Simulation summary

formula, space group, case, method, remark, surface energy [J/m2]
orthorhombic Sc₄O, "Cmce, no. 64", "(110) surface plane, film thickness 11.2 Å", r²SCAN, doubtful: it includes the strain energy of another functional's geometry, 1.57
tetragonal CoNi₂Cu₂Al₅, "P4mm, no. 99", "(110) surface plane, film thickness 6.1 Å", HSE06, doubtful: it includes the strain energy of another functional's geometry, 1.44
triclinic Cd₂CuP₂O₈, "P1̄, no. 2", "(001) surface plane, film thickness 6.5 Å", r2SCAN+D3(BJ)-ATM, -, 0.53
orthorhombic IrRh, "Pmmn, no. 59", "(110) surface plane, film thickness 11.0 Å", LDA (VWN), doubtful: it includes the strain energy of another functional's geometry, 2.79
cubic HfIrCoAl, "F4̄3m, no. 216", "(110) surface plane, film thickness 6.5 Å", r²SCAN, doubtful: it includes the strain energy of another functional's geometry, 2.30
rhombohedral LaNiO₃, "R3̄c, no. 167", "(112̄0) surface plane, film thickness 8.1 Å", GGA-PBEsol, doubtful, 1.21
ScPtGe, Pnma, "(001) surface, 3.7 Å film", r²SCAN, -, 1.60
monoclinic V₇W₂Mo₂, "C2/m, no. 12", "(100) surface plane, film thickness 10.8 Å", GGA-PBEsol, -, 3.39
hexagonal Zr₄GeC₂S, "P6̄m2, no. 187", "(112̄0) surface plane, film thickness 8.4 Å", r²SCAN, -, 2.13
Ni2Cu, I41/amd, "(001) surface, 15.7 Å film", EAM (force field), -, 2.84
Ca3Pd2Au, P4/mmm, "(110) surface, 7.4 Å film", r²SCAN, -, 0.76
UOS, P4/nmm, "(100) surface, 3.7 Å film", r²SCAN, -, 0.47
monoclinic In₆P₂As₃Sb, "P2/m, no. 10", "(110) surface plane, film thickness 10.3 Å", GGA-PBEsol, -, 0.59
Hg2STe, I-42d, "(110) surface, 6.6 Å film", PBEsol+D3(BJ), doubtful: it includes the strain energy of another functional's geometry, 0.49
MnSe, P63/mmc, "(11-20) surface, 5.6 Å film", r²SCAN, not the ground state; doubtful: it includes the strain energy of another functional's geometry, 0.63
tetragonal MnBiO₄, "I4₁/amd, no. 141", "(110) surface plane, film thickness 7.7 Å", SevenNet-0 (machine-learned potential), -, 0.35
tetragonal CaMn₄Ge₆, "I4̄2m, no. 121", "(001) surface plane, film thickness 13.1 Å", MACE-MPA-0 (machine-learned potential), -, 1.17
RbCaCl3, R3c, "(11-20) surface, 15.1 Å film", GGA-PBEsol, -, 0.26
Mg3RhCu2, P4/mmm, "(110) surface, 6.6 Å film", HISS, doubtful: it includes the strain energy of another functional's geometry, 1.24
orthorhombic Fr₂Te₃, "Cmc2₁, no. 36", "(110) surface plane, film thickness 13.9 Å", HSE06, -, 0.10
trigonal U₄ReOsAl₆, "P3̄m1, no. 164", "(101̄0) surface plane, film thickness 9.0 Å", rVV10, doubtful: it includes the strain energy of another functional's geometry, 1.80
Hg2Zn2S3Se, Cm, "(010) surface, 4.0 Å film", WC, doubtful: it includes the strain energy of another functional's geometry, 0.35
monoclinic Ir₂In₅, "C2/c, no. 15", "(001) surface plane, film thickness 11.4 Å", r2SCAN+SOC, doubtful: it includes the strain energy of another functional's geometry, 1.12
tetragonal Mg₄In₅Ga, "P4/mmm, no. 123", "(101) surface plane, film thickness 12.8 Å", r²SCAN, "doubtful: the cells may differ in a second way, such as a distortion that only some of them made, so their differences needn't come from the stated change", 0.62